Simulation summary

amorphous HfO2 with 6.7×10¹⁴ OH/cm², reaction O-H* + Hf(NMe2)4 → O-Hf(NMe2)3* + HNMe2 (Hf(NMe2)4 = tetrakis(dimethylamido)hafnium) at a full inhibitor layer of chlorotrimethylsilane (bound by SiMe3Cl + H* → SiC3H9* + HCl; 2.5 per nm²), 1.19 nm² cell
functional: rev-vdW-DF2//r2SCAN+rVV10
remark: not checked against measurements; a surface atom is drawn up, over an unknown barrier; one patch of a glass that a learned potential made
reaction energy before product desorption, relative to the separated reactants: -0.38 eV
reaction energy from the separated reactants to the separated products: -0.01 eV

loss of one Cl atom from adsorbed AlClI2 to the Al/Co-terminated CoAl(110) surface, leaving AlI2* and Cl*
functional: RPBE//rev-vdW-DF2
remark: this method puts whole depositions too far uphill; an adsorbate has partly split; a bond is so stretched that an adsorbate may be little more than its pieces
reaction energy with each species adsorbed separately: 0.11 eV

*Al(CH3O)Cl → *AlCl + *CH3O on the Al-terminated (110) facet of Al3Ta
functional: optB88-vdW//rev-vdW-DF2
remark: this method puts whole depositions too far uphill
reaction energy with each species adsorbed separately: 0.73 eV

dissociation of SiCl3N(CH3)2* into SiCl2N(CH3)2* and Cl* on Si-terminated hexagonal MoSi2(10-11)
functional: optB88-vdW//rev-vdW-DF2
remark: not checked against measurements
reaction energy with each species adsorbed separately: -1.04 eV

the reaction iPr-amd* + NH3* → HiPr-amd* + NH2* on Co(0001), HiPr-amd: N,N'-diisopropylacetamidine, iPr-amd: N,N'-diisopropylacetamidinate
functional: RPBE//rev-vdW-DF2
remark: not checked against measurements
reaction energy with each species adsorbed separately: 0.68 eV

Mo(acac)2(ad) → Mo(acac)(ad) + acac(ad) on the (321) face of molybdenum, acac: acetylacetonate
functional: r2SCAN+rVV10//rev-vdW-DF2
remark: this method puts whole depositions too far uphill
reaction energy with each species adsorbed separately: -0.92 eV

reaction TiCp(NH)Cl* → TiCpCl* + NH* on N/Ti-terminated TiN(100)
functional: optB88-vdW//rev-vdW-DF2
remark: this method puts whole depositions too far uphill
reaction energy with each species adsorbed separately: 1.79 eV

reaction Ti(N(CH3)2)* → Ti(CH3NCH2)* + H* on Si/Ti-terminated C54-TiSi2(131) (axes a < b < c)
functional: optB88-vdW//rev-vdW-DF2
remark: this method puts whole depositions too far uphill
reaction energy with each species adsorbed separately: 0.28 eV

unpassivated clean InAs(110) surface, reaction P (adatom) + As (top layer) → P (top layer) + As (adatom) (an adatom's exchange into the top layer), 1.57 nm² cell
functional: HSE06-D3(BJ)//r2SCAN+rVV10
remark: not checked against measurements
reaction energy: 0.03 eV

WF6 + SiH3 → WF5 + SiH3F reaction with all species adsorbed on the Si-terminated (112) surface of the tetragonal phase of WSi2
functional: optB88-vdW//rev-vdW-DF2
remark: this method puts whole depositions too far uphill
reaction energy with each species adsorbed separately: -0.02 eV

methylated amorphous SiO2 with 2.8 × 10¹⁴ Si-CH3/cm² and 1.4 × 10¹⁴ OH/cm² (SiOCH model), reaction O-H* + butanal → O-(butanal·H)*, 1.45 nm² cell
functional: r2SCAN+rVV10
remark: not checked against measurements; one patch of a glass that a learned potential made; the slab may have a lower form
reaction energy before product desorption, relative to the separated reactants: -0.83 eV

*CH3C(O)CCHC(CCH)CH(CH)CH2 → *CH3C(O)CCHC(CCH)CH(C)CH2 + *H over Ru(10-15)
functional: RPBE//rev-vdW-DF2
remark: not checked against measurements
reaction energy with each species adsorbed separately: -0.09 eV

Si40O40N18C10H14 model of amorphous SiOCN with 11 at.% hydrogen, reaction Si-O + NH3 → Si-NH2 + H-O of one molecule with one Si-O bond, at one 1.65 Å bond picked for a low transition state and for a low product, with the attacked Si bonded to 2 O and 2 N, and the leaving O to 2 Si at an angle of 134° to the bond
functional: r2SCAN on r2SCAN+rVV10 geometries
remark: the same calculation in r2SCAN+rVV10 missed its lab check on reaction energies; the glass is a bond-switching model
ΔE_rxn (vs. free molecule + empty glass, negative = favourable): -0.72 eV

*CH3NH2 → *CH3 + *NH2 on the Si-terminated (10-12) facet of NbSi2
functional: r2SCAN+rVV10//rev-vdW-DF2
remark: not checked against measurements; the surface itself rearranges
reaction energy with each species adsorbed separately: -1.44 eV

the reaction AlH3* + ScBr3* → AlH3Br* + ScBr2* on Al/Sc-terminated Al3Sc(111)
functional: r2SCAN+rVV10//rev-vdW-DF2
remark: this method puts whole depositions too far uphill
reaction energy with each species adsorbed separately: 1.23 eV

otherwise H-terminated Si(111), reaction Cl* + H* → HCl(g) (recombinative desorption) at two neighbouring top atoms (Si-Cl and Ge-H), 1.15 nm² cell
functional: rev-vdW-DF2//r2SCAN+rVV10
remark: not checked against measurements; a state with two lone dangling bonds may have a lower, spin-polarized form
ΔE to the non-interacting products (reaction energy): 2.86 eV
reaction energy with products still adsorbed: 2.36 eV
E_des of the gaseous product: 0.50 eV